RPBE//rev-vdW-DF2 gives the dissociation step *CH₂C(CH₂)N → *CH₂CN + *CH₂ on the (111) facet of Cu a transition-state energy relative to the adsorbed reactant of 1.28 eV.
r2SCAN+rVV10 gives the removal of one surface atom as AlO(g) on O-covered NiAl(110) at a coverage of 4.3 O atoms/nm², starting from the clean surface (lateral cell area of 0.92 nm²) (remark: not checked against measurements; an upper bound) a ΔE_removal at the most favorable site found, with any ligands drawn from the surface of 7.67 eV.
LAK + Landauer transport gives the Al-terminated θ-CuAl2(110) / about 5 Å of melt-quenched TaN / Al-terminated θ-CuAl2(110) junction (small samples, N = 3, lowest-energy one taken, film stack named from the bottom layer upward, close-packed directions parallel) (remark: the same calculation in r2SCAN missed its lab check on sharp joins of pure metals; a learned potential made the glass; the film has reacted with the leads) a specific resistance of 3.37 fΩ m², a R̄ of 74.7 % and a Landauer G/A of 0.2217 ×10¹⁵ S/m².
rev-vdW-DF2//r2SCAN+rVV10 gives tricarbonyl(2,3-dimethylbutadiene)ruthenium adsorbed on a full inhibitor layer of bis(dimethylamino)dimethylsilane (bound by SiMe2(NMe2)2 + H* → SiC4H12N* + C2H7N; 2.1 per nm²) on a-SiO₂ (4.1 OH/nm²) (lateral cell area: 1.45 nm²) (remark: not checked against measurements; one patch of a glass that a learned potential made; the slab has a lower form) a molecular ΔE_ads (negative for binding) of -0.68 eV.